{"formula": "rutile NbO2", "sg": "P42/mnm", "xc": "r²SCAN", "remark": "the crystal is unstable", "energy given off on taking up solid Ni [eV per Ni atom]": 0.12}
{"formula": "La2NiGaSi2", "sg": "Imm2", "xc": "r²SCAN", "remark": "the crystal is unstable", "energy given off on taking up solid Ni [eV per Ni atom]": 0.71}
{"formula": "TiTaC2", "sg": "R-3m", "xc": "r²SCAN", "energy given off on taking up solid Ni [eV per Ni atom]": 0.00, "mass that the first step takes up as Ni [%]": 0.0}